Calculated properties

Compound	Symmetry	Case	Functional	Remark	Result	observed
BaAu4As2	C2/m	(100) surface, 4.0 Å film	DFT (PBEsol)	-	calculated band gap 0.0 eV	-
tetragonal WPtNi₂(100)	No. 119	3.6 Å slab	r2SCAN meta-GGA	-	calculated band gap 0.0 eV	-
rhombohedral La₄ZnAl₂(101̄1)	No. 166	4.5 Å slab	HISS	-	density of states within about 0.2 eV of the Fermi level 1.077 states/eV per atom	-
Ga₂NP	-	thin film exposing the (110) face, thickness t ≈ 9 Å (ordered-cell indices), As substitution at the outermost P sites	DFT-LDA	-	electron affinity 4.2 eV	-
ZrWCoSi2	I-4m2	neutral Si vacancy, 25-atom cell	optB88-vdW	-	density of states within about 0.4 eV of the Fermi level 0.889 states/eV per atom; net spin moment of the cell 0.016 μB; largest spin moment on one atom 0.003 μB	-
monoclinic Al₆PAs₅	No. 5	-	DFT (PBEsol)	-	lowest optical phonon at the zone centre (negative if imaginary) 91.91 cm⁻¹	-
cubic magnesium silicide (Mg₂Si)	No. 225	(311) face, 22.9 Å slab	HSE06 hybrid DFT	-	calculated band gap 0.4 eV	bulk Mg2Si (antifluorite, Fm-3m): band gap = 0.77 eV (0 K, indirect)
ZrTi2Pt4Si4	Imm2	-	r2SCAN meta-GGA	-	transverse speed of sound in a polycrystal 2.878 km/s; elastic Debye temperature 383.4 K	-
rhombohedral Ca₄HfNb₃N₈	No. 166	O_N center (next to 3 Ca and 3 Nb), 6.25% O doping	r²SCAN+SOC	-	density of states within about 0.4 eV of the Fermi level 0.310 states/eV per atom	-
HfNbCN	P3m1	(11-20) surface, 4.7 Å film	r²SCAN+SOC	-	work function 3.9 eV	-
rhombohedral ScW₂Fe₉	No. 166	neutral V_W center, supercell size: 36 atoms	DFT (PBEsol)	-	spin polarisation near the Fermi level -2.27 %; net spin moment of the cell 34.03 μB; largest spin moment on one atom 1.809 μB	-
orthorhombic Sc₅Co₂Ag	No. 69	-	HSE06 hybrid DFT	-	density of states within about 0.4 eV of the Fermi level 0.728 states/eV per atom	-
rhombohedral MgMn₂F₆	No. 148	-	r²SCAN+rVV10	-	largest spin moment on one atom 4.355 μB	-
LaZrNO2	Pnma	neutral N interstitial, 40-atom cell, from the pure elements	r2SCAN meta-GGA	-	defect formation energy 1.4 eV	-
LuCuO2	R-3m	-	DFT (PBEsol)	-	shear modulus (Hill average) 37.89 GPa; Young's modulus (Hill average) 103.9 GPa; elastic constant C11 197.0 GPa; elastic constant C12 68.11 GPa; elastic constant C13 103.1 GPa	-
hexagonal SrAuBi(112̄0)	No. 186	4.8 Å slab	DFT (PBEsol)	-	electron affinity 3.2 eV	-
monoclinic Y₂Sc₃SiTe₅	No. 12	-	MACE-MPA-0 (machine-learned potential)	-	energy of formation -1.2 eV per atom	-
triclinic MgGa₅AlN₂P₅	No. 1	middle dopant pair	HSE06 hybrid DFT	doubtful	calculated widest gap near the Fermi level 1.145 eV	-
Ca2Cu2PAs	P-6m2	neutral Cu-on-Ca antisite, 24-atom cell	r2SCAN meta-GGA	-	density of states within about 0.4 eV of the Fermi level 0.122 states/eV per atom	-
hcp nickel	-	Nb_Ni center, 1 of 36 replaced	DFT (PBEsol)	doubtful	net spin moment of the cell 18.56 μB	-
tetragonal WMo₂Cr(110)	No. 123	6.5 Å slab	MS-PBEl	doubtful: it includes the strain energy of another functional's geometry	surface energy 3.2 J/m²	-
hexagonal La₃CrAlS₇	No. 173	Cl_S center (site 1 of 3), 1 of 14 replaced	HISS	doubtful: the run may have ended in a false, metastable or unconverged electronic or spin state	calculated gap between filled and empty levels 0.000 eV	-
LiNbO3-type zinc metatitanate	No. 161	Rh_Zn center, 1 of 8 replaced	r2SCAN meta-GGA	-	net spin moment of the cell 1 μB; largest spin moment on one atom 0.511 μB	-
orthorhombic Al₆P₂As₃Sb	No. 25	-	HSE06 hybrid DFT	-	calculated band gap 1.3 eV	-